Computed values

transition-state theory on optB88-vdW//r2SCAN+rVV10 gives the reaction [C6H5S]* + Ru(tmm)(CO)3 → [C6H5S]Ru(tmm)(CO)2* + CO (Ru(tmm)(CO)3 = tricarbonyl(trimethylenemethane)ruthenium) at a full inhibitor layer of benzenethiol (bound by PhSH + NH2* → C6H5S* + NH3; 3.4 per nm²), less one molecule per cell, on a-Si3N4 with 4.3 NH2/nm² and 4.3 NH/nm² (supercell area 1.16 nm², p_gas = 10 Pa) (remark: not checked against measurements; its edge-sharing tetrahedra may be unusually reactive; no saddle was found; one patch of a glass that a learned potential made; the products lie above the transition state; the slab has a lower form; with estimated vibrations) a log10 of the reaction probability per impingement at T = 250 °C of -17.7.
HSE06-D3(BJ) on r2SCAN+rVV10 geometries gives a Janus WSSe monolayer (Se-W-S, S facing up) on a single WSe2 layer in AbA CbC registry (stacking sequence read from the bottom up, capital letters denote anions, lattice-matched by strain) (remark: not checked against measurements; sensitive to the layer spacing, which this method didn't relax) a ΔE_tot w.r.t. AbA BaB stacking of 40.10 meV per unit cell.
HSE06 (relaxed in HSE06) gives O interstitial in amorphous In-Ga-Zn-O (In:Ga:Zn = 10:1:1) (relative to (1/2)O2 with EF at the CB minimum, site whose relaxed q = 0 state is a peroxy group, bonds in Å: first O to Zn 2.00 and In 2.14, second O to In 2.17 and 2.41) (remark: a learned potential made the glass; not checked against measurements, and a related check on crystals missed; one site in one model) an E_f (q = 0) of 0.73 eV and an E_f (q = -2) of -0.53 eV.
transition-state theory on r2SCAN+rVV10 predicts that the reaction HfCp(NMe2)3 → C11H22HfN3* + H* (by C-H scission; HfCp(NMe2)3 = (cyclopentadienyl)tris(dimethylamido)hafnium) at a full inhibitor layer of hexanethiol (bound by HexSH → C6H13S* + ½ H2; 6.1 per nm²) on clean (111) surface of copper (supercell area 1.48 nm², p_gas = 10 Pa) (remark: not checked against measurements; a surface atom is drawn up, over an unknown barrier; from a constrained structure, not a true saddle; its electronic state is in doubt; with estimated vibrations) has a log10 of the pre-exponential factor for the reaction from the adsorbed state in s⁻¹ at 250 °C of 12.7 and a log10(k/s⁻¹) from the adsorbed state at 250 °C of -35.3.
DFT-LDA predicts that B-doped polar orthorhombic HfO2 (Pca2₁) with B on 6.25% of cation sites and charge-compensating vacancies on 1.56% of O sites (unstressed, one Hf30B2O63 SQS, +P to −P along the lowest unconstrained path located, 32 f.u. switched) (remark: not checked against measurements) has a polarisation switching barrier of 67.7 meV per formula unit.
ωB97M-V//ωB97X-D3(BJ) gives gaseous Ir(acac)⁺ (cation of: (acetylacetonato)iridium) a 2S+1 (ground state) of 2.
r2SCAN+rVV10 predicts that the etch reaction ZrF4(s) + 3 HI(g) → ZrFI3(g) + 3 HF(g) of solid ZrF4 in C2/c has a ΔE_rxn per atom removed (overall reaction) of 3.48 eV.
PBEsol on HSE06 geometries gives the C–Al complex (C_i–Al_Si) in 4H-SiC in P6_3mc (4H polytype, charge 0, spin 1/2, on the quasi-cubic site of Si, about Cs symmetry, nucleus: C with 4 Si at 1.88 to 1.91 Å, 2.72 Å from the atom with the most spin, mean of 2 alike) an isotropic ¹³C hyperfine coupling constant of 46.0 MHz, a b(¹³C) (where A∥ = a + 2b) of 3.92 MHz and a Voronoi atomic spin population ρ of 0.043 electrons.